rMS-RPBEl run on Ca3InO (Pm-3m), at 6 GPa finished: cell volume per atom = 22 Å³/atom
GGA-PBEsol run on A15 Nb3Rh, +1.5% biaxial (001) strain at constant perpendicular cell length finished: DOS within ~0.2 eV of E_F = 0.788 states/eV per atom, strain energy = 11.82 meV/atom, average in-plane stress (tensile positive) = 7.331 GPa